Computed values

1. Al₂CuPd₂Y₃Mg (Amm2, orthorhombic), (110) surface plane, 3.8 Å film: DFT-HSE06 calculated band gap E_g 0.00 eV
2. ZnCd₂S₂Te (Imm2, orthorhombic): r2SCAN+D4+SOC CBM effective mass 0.13 m_0
3. Ni₂PdCoFe₂, (100)-oriented film, about 11 Å thick (on the ordered crystal's own axes): DFT-HSE06 net magnetic moment μ 1.73 μ_B/atom
4. Y2SSe2 (C2/m): PET-MAD-S 1.6 (machine-learned potential) formation energy -2.28 eV atom⁻¹
5. ZrYPSe (R3m, rhombohedral), neutral selenium self-interstitial (Seᵢ), 28-atom cell, from the pure elements: DFT-HSE06 (remark: doubtful: it includes the strain energy of another functional's geometry) E_form 2.21 eV
6. GaIrSrBa (R3m, rhombohedral), (112̄0) surface plane, 4.3 Å film: r2SCAN+SOC (remark: doubtful: it includes the strain energy of another functional's geometry) surface energy γ 0.54 J m⁻²
7. Cu₄PdSb (F4̄3m, cubic), copper-site cobalt (Co_Cu), 1 in 16: DFT-r2SCAN N(E) within ~0.4 eV of E_F 0.422 states/eV per atom, DOS spin polarization near E_F -5.23 %, net spin magnetisation per cell 1.912 μB, largest atomic spin magnetic moment 1.919 μB
8. Ni₈LaCa₃ (R3m, rhombohedral), neutral nickel vacancy (V_Ni) (site 1 of 4), 36-atom cell, from the pure elements: DFT-PBEsol E_form 1.47 eV
9. SnCdS₂ (P6₃mc, hexagonal), (112̄0) surface plane, 6.0 Å film: DFT-HSE06 ionization energy 5.52 eV
10. ordered Zr₀.₅Ti₀.₅Se₂ (P2/m, monoclinic), zirconium-site scandium (Sc_Zr), 1 in 4: PET-OMat-S (machine-learned potential) (remark: doubtful: it includes the strain energy of another functional's geometry) energy of substitution 0.02 eV
11. Ag₄Pd₅Pt (P4/mmm, tetragonal): EAM (force field) volume per atom 15.5 Å3/atom
12. ZnBaSe₂ (P4₂/m, tetragonal), zinc-site antimony (Sb_Zn), 1 in 8: DFT-HSE06 avg. dopant–NN distance (6 neighbors) 2.960 Å, relative change in mean atomic volume 0.615 %